First-principles data

Q: What does a collision-limit estimate on PBE0-D3(BJ) give for the gas-phase reaction [AgMe]2 → 2 AgMe (remark: not checked against measurements)?
A: The log10 of an upper bound on the high-pressure rate constant in s⁻¹ (200 °C) is 7.4, the log10 of an upper bound on the high-pressure rate constant in s⁻¹ (300 °C) is 8.8 and the log10 of an upper bound on the high-pressure rate constant in s⁻¹ (400 °C) is 9.8.

Q: What does LAK with a full core hole on r²SCAN geometries give for an O atom (of a hydroxyl; neighbours Ga at 1.92 Å (which has 4 O), Ga at 1.99 Å (5 O); H at 0.981 Å; 0.98 Å from the defect) at interstitial H (charge +1; as a hydroxyl; nearest metals Ga at 2.4 Å, Ga at 2.4 Å, Ga at 2.7 Å, Ga at 2.8 Å and Ga at 3.2 Å) in amorphous phase of In-Ga-Zn-O with 1:2:1 cation stoichiometry (spectrum broadened by 1 eV, photon energies calibrated using the experimental ZnO peak) (remark: such values missed their lab check; a learned potential made the glass; includes a lasting rearrangement of the glass)?
A: The onset of the O K-edge absorption (where the cross-section reaches 0.25 Mb) is 534.21 eV, the centroid of the O K-edge absorption (over 528 to 548 eV) is 539.74 eV, the peak energy of the O K-edge absorption (1st of 2 peaks) is 536.9 eV and the peak energy of the O K-edge absorption (2nd of 2 peaks) is 538.9 eV.

Q: What does PBE0-D3(BJ)//ωB97X-D3(BJ) give for dissociative ionization of gas-phase SbOBr by electron impact to give SbBr⁺ + O + 2e⁻ (remark: not checked against measurements)?
A: The thermochemical threshold energy at 0 K is 12.47 eV.

Q: What does TASK give for Cl on S's site with added H near the interface of amorphous HfO2 on monolayer MoS2 (1.3 Å into the monolayer MoS2 from interface 1) (remark: one site in one model; the same calculation in HSE06 missed its lab check)?
A: The transition level above valence band of monolayer MoS2 (+2/+1) is 1.53 eV.

Q: What does DD-RSH-CAM give for the boron interstitial in alpha-trisilicon tetranitride (space group P31c) (remark: a lower state may be missing; a charge may not be stable; a further charge may be stable; the carriers may be the host's own; this method missed its lab check)?
A: The lowest stable charge is -5 e.

Task: estimate the r²SCAN+rVV10 result for the reaction O-H* + Mo(NtBu)2(NMe2)2 → O-Mo(NtBu)2(NMe2)* + HNMe2 (Mo(NtBu)2(NMe2)2 = bis(tert-butylimido)bis(dimethylamido)molybdenum) at a full inhibitor layer of (dimethylamino)trimethylsilane (bound by SiMe3(NMe2) + H* → SiC3H9* + C2H7N; 2.7 per nm²), less one molecule per cell, on amorphous Al2O3 surface bearing 7.2 OH groups per nm² (1.11 nm² of surface per supercell) (remark: not checked against measurements; a surface atom is drawn up, over an unknown barrier; one patch of a glass that a learned potential made; the slab has a lower form).
Answer: reaction energy (from the separated reactants to the adsorbed products) -1.12 eV and reaction energy (from the separated reactants to the separated products) -0.74 eV

Q: What does r²SCAN + SOC + Boltzmann transport with a constant mean free path give for Hf2Ni2Sn (space group P4/mbm) (r2SCAN-relaxed structure) (remark: the same calculation in r2SCAN missed its lab check; so anisotropic that a polycrystal's value can lie far from the mean)?
A: The apparent carrier density from the size of the mean Hall coefficient at 295 K is 1.70 ×10²² cm⁻³ and the Hall mobility at 295 K per nm of mean free path is 2.13 cm²/(V s).

Q: What does HSE06 ΔSCF on r²SCAN+rVV10 geometries give for a B atom (bonded to 3 Cl, and to O of the surface) of intact adsorbed BCl3 on amorphous SiO2 bearing 4.1 OH groups per square nanometer (coverage = 0.69/nm2) (remark: its lab check passed, but had no case like this; one small patch, and a learned potential made the glass; the surface is metastable, as it has a lower form)?
A: The core-level B 1s binding energy (from the vacuum level of the adsorbate-free surface, calibrated to one measured line) is 199.04 eV.

Task: estimate the optB88-vdW//rev-vdW-DF2 result for CH3CH(CH3)NCCH2* → CH3C(CH3)NCCH2* + H* on Ni/Si-terminated NiSi(111) (remark: not checked against measurements).
Answer: reaction energy (each species adsorbed separately) 0.12 eV

Q: What does LAK on r²SCAN geometries give for an O atom (bonded to 4 In at 2.10 to 2.31 Å) in amorphous In-Ga-Zn oxide (In:Ga:Zn = 4:1:1) (defect-free, quenched sample 1) (remark: such values missed their lab check; a learned potential made the glass)?
A: The quadrupole coupling C_Q of ¹⁷O is -1.98 MHz.

Q: What does HSE06 ΔSCF on r²SCAN geometries give for Ga on Si's site next to Sb on Si's site in zinc-blende SiGe (space group F-43m) (an ordered alloy, charge 0, atom: Ga with 4 Ge at 2.41 to 2.42 Å, part of the defect) (remark: such values missed their lab check, which had only other elements; one k-point can split like atoms by about 0.3 eV)?
A: The core-level Ga 2p binding-energy shift (relative to Ga on Si's site at charge -1) is 0.30 eV.

Task: estimate the RPBE//rev-vdW-DF2 result for the reaction SiBr3Cl* → SiBr2Cl* + Br* on Si-terminated tetragonal MoSi2(112).
Answer: energy of the transition state relative to the gas-phase reactant 0.90 eV

Q: What does r²SCAN-D4//ωB97X-D3(BJ) give for the gas-phase dissociative ionization e⁻ + CF2BrI → CFBrI + F⁺ + 2 e⁻?
A: The thermochemical threshold energy at 0 K is 22.17 eV.

Q: What does optB88-vdW//r²SCAN+rVV10 give for the reaction HfCl4 → HfCl3* + Cl* at a full inhibitor layer of hexafluoroacetylacetone (enol) (bound by Hhfac → C5HO2F6* + ½ H2; 2.0 per nm²) on bare W(110) (1.48 nm² cell) (remark: not checked against measurements; an unconfirmed saddle)?
A: The transition-state energy (relative to the separated reactants) is -1.14 eV and the shift of the transition-state energy by the inhibitor (inhibited less uninhibited surface, each at its best site) is 1.31 eV.

Q: What does ωB97M-V//ωB97X-D3(BJ) give for the gas-phase dissociative electron attachment e⁻ + MoOCl(NEt2) → MoO(NEt2) + Cl⁻ (remark: not checked against measurements; a ground state's spin is unsure)?
A: The thermochemical threshold energy at 0 K is 0.90 eV.

Q: What does LDA on r²SCAN geometries give for the intrinsic I1 fault on the (0001) plane in cadmium monosulfide (space group P63mc) (2% in-plane biaxial compression) (remark: not checked against measurements)?
A: The fault energy is 1.6 mJ/m².

Task: estimate the vdW-DF2 result for pyridine adsorbed on bare Pd(111) (coverage 0.95 per nm², intact) (remark: the same calculation in r2SCAN+rVV10 missed its lab check).
Answer: adsorption energy (negative if bound) -0.90 eV

Task: estimate the r²SCAN result for a defect pair of a vacancy on the oxygen sublattice and a vacancy on the oxygen sublattice in disilicon dinitride oxide (space group Cmc21) (charge 0, atom: Si with 3 N at 1.75 to 1.76 Å, 1.4 Å from the defect) (remark: the vacancy's electrons may be shared out unevenly).
Answer: Bader charge of Si (ground state) 2.29 e and change in the Bader charge of Si (from the perfect crystal) -0.84 e

Task: estimate the r²SCAN with semicore states result for an In atom (bonded to 6 O at 2.15 to 2.23 Å) in a-InZnO (In:Zn = 1:1) (sample 3, generated by quenching, no defect introduced) (remark: such values missed their lab check, which had only other elements; a learned potential made the glass).
Answer: quadrupole coupling C_Q of ¹¹⁵In -112 MHz

Q: What does harmonic transition-state theory on rev-vdW-DF2 give for the reaction Al(EtCp)Cl2* → AlCl2* + (EtCp)* on Al-terminated RuAl(100) (remark: this method missed its lab check on barriers)?
A: The log10 of the forward rate constant in s⁻¹ (200 °C) is 2.8, the log10 of the forward rate constant in s⁻¹ (300 °C) is 4.8, the log10 of the forward rate constant in s⁻¹ (400 °C) is 6.1, the log10 of the backward rate constant in s⁻¹ (300 °C, per site at unit coverages) is 6.9 and the log10 of the reaction probability per collision from the gas (300 °C) is 0.0.

Task: estimate the optB88-vdW//r²SCAN+rVV10 result for the reaction Ru(tmm)(CO)3 → C7H5O3Ru* + H* (by C-H scission; Ru(tmm)(CO)3 = tricarbonyl(trimethylenemethane)ruthenium) at a full inhibitor layer of ethanol (bound by EtOH → C2H5O* + ½ H2; 5.9 per nm²) on Mo(110) (clean surface) (1.54 nm² of surface per supercell) (remark: not checked against measurements; the inhibitors move aside, over an unknown barrier).
Answer: reaction energy (from the separated reactants to the adsorbed products) -0.25 eV

Task: estimate the rev-vdW-DF2 result for substitutional Ru at the Al site 5.5 Å below the Al-terminated γ-TiAl(110) surface ((hkl) based on the 4-atom cell) (remark: this method missed its lab check on pure metals).
Answer: substitution energy (Ru taken from solid Ru, Al returned to solid Al) -0.18 eV

Task: estimate the transition-state theory with Eckart tunneling on PBE0-D3(BJ)//ωB97X-D3(BJ) result for gas-phase abstraction from RhCl(CO)2 by SiCl3 to form Rh(CO)2 and SiCl4 (remark: not checked against measurements; in ωB97M-V at 300 °C it's limited by collisions, so only an upper bound; part of the path wasn't followed, so the barrier may be higher; overstated, as the saddle lies below the reactants).
Answer: log10 of the rate constant in cm³ molecule⁻¹ s⁻¹ (100 °C, high-pressure limit) -9.6, log10 of the rate constant in cm³ molecule⁻¹ s⁻¹ (200 °C, high-pressure limit) -9.6, log10 of the rate constant in cm³ molecule⁻¹ s⁻¹ (300 °C, high-pressure limit) -9.5 and log10 of the rate constant in cm³ molecule⁻¹ s⁻¹ (400 °C, high-pressure limit) -9.5

Q: What does r²SCAN+rVV10 give for a free-standing (01-12) film of 8 cation layers cut from α (corundum, R-3c) Ga2O3 (indexed on a 5.0 × 5.0 × 13.4 Å cell, with 1 HF taken up on each face per 27 Å² cell) (remark: not checked against measurements; sensitive to the arrangement of H; the k-mesh can miss a band edge)?
A: The electron affinity (from the bulk band edge, mean of both faces) is 5.12 eV.

Q: What does DD-PBE0 give for the O-site N dopant in amorphous InGaZnO (In/Ga/Zn = 2/1/3) (replacing O that had bonds to Ga (1.86 Å), Zn (1.99 and 2.07 Å) and In (2.24 Å), n-type limit (EF at CBM), ½N2 and ½O2 reservoirs) (remark: a learned potential made the glass; not checked against measurements, and a related check on crystals missed; a single hole may be bound too weakly; one site in one model)?
A: The formation energy (charge 0) is 4.89 eV.

Task: estimate the optB88-vdW//rev-vdW-DF2 result for the reaction Al(CH3CH(CH2)CH3)3* + TiCpCl3* → Al(CH3CH(CH2)CH3)3Cl* + TiCpCl2* on Al-terminated Al3Ti(110) (remark: the same calculation in rev-vdW-DF2 missed its lab check; only an estimate, as no saddle converged).
Answer: activation barrier from the separately adsorbed reactants 0.35 eV

Q: What does one-shot HSE06 on r²SCAN+rVV10 orbitals and geometries give for an isolated slab with 6 metal-atom layers built from bulk ferroelectric Pca21 ZrO2 in the (001) orientation (clean slab at -1.5% equibiaxial strain, polar axis along [001], surfaces named for the initial (as-cut) polarization direction) (remark: not checked against measurements)?
A: The energy of the equally strained crystal that it was cut from relative to the bulk monoclinic (P21/c) phase without strain is 80.7 meV per cation.

Task: estimate the r²SCAN+rVV10 result for the reaction SiMe3(NMe2) → SiMe3* + NMe2* (dissociative adsorption) on clean (110) surface of Cu (slab model with a 1.08 nm² lateral cell).
Answer: Bader charge of the reacting Cu atom at the transition state 0.16 e, Bader charge of the reacting Si atom at the transition state 2.49 e and Bader charge of the reacting N atom at the transition state -1.20 e

Q: What does r²SCAN with semicore states give for a Zn atom (bonded to 5 O at 2.00 to 2.26 Å) in amorphous In-Ga-Zn oxide (In:Ga:Zn = 4:2:3) (defect-free, quenched sample 5) (remark: such values missed their lab check; a learned potential made the glass)?
A: The quadrupole coupling C_Q of ⁶⁷Zn is 22.3 MHz.

Task: estimate the optB86b-vdW on r²SCAN geometries result for manganese diffusing interstitially in titanium(IV) carbide (space group Fm-3m) (remark: not checked against measurements).
Answer: migration barrier (in all three dimensions) 0.37 eV and solution energy at the highest saddle (against bulk Mn) 6.59 eV

Task: estimate the scalar-relativistic PBE0 result for a single gas-phase pair of neutral Re and Pb atoms (lowest-energy electronic solution found, vs. two non-interacting atoms) (remark: not checked against measurements).
Answer: interaction energy (0.45 Å apart) 8058.1 eV, interaction energy (0.5 Å apart) 5588.4 eV, interaction energy (0.6 Å apart) 2892.4 eV, interaction energy (0.7 Å apart) 1614.5 eV, interaction energy (0.8 Å apart) 941.9 eV and interaction energy (0.9 Å apart) 569.3 eV

Q: What does ωB97M-V//ωB97X-D3(BJ) give for gaseous La(SH)⁻ (anion of: (sulfanyl)lanthanum)?
A: The ground-state spin multiplicity is 2.